Calculated properties

Compound, Symmetry, Method, E_VBM − E_VBM(opposite spin) [eV], Energy separation between the spin-up and spin-down conduction band minima [eV]
Na4NiRhO6, C2, r²SCAN+U, 0.22, 2.11
CuMn₅O₂₄P₆, "P1, No. 1", r²SCAN+U, 0.10, 0.98
MoO₆Si₂, "C2/c, No. 15", r²SCAN+U, 1.75, 1.22
KCdPuCl6, P-31c, r²SCAN+U, 1.77, 1.27